{"compound": "wurtzite AlN", "space_group": "P63mc", "system": "C on N's site next to S on N's site, charge +1, Cs symmetry", "method": "RPBE at r2SCAN's lattice", "mean distance from C to 3 Al neighbours (for the defect's C) [Å]": 1.928}